Computed values

1. gas-phase reaction HfCpCl3 + Si(OH)(NH2)3 → Hf(OSi(NH2)3)Cl3 + CpH, second reactant: a molecular model of a silanol on nitride; surface modeled: silicon nitride: r²SCAN-D4//ωB97X-D3(BJ) (remark: not checked against measurements; the new group bends back onto the metal, which a surface may not allow) reaction enthalpy at 298 K -31.9 kJ/mol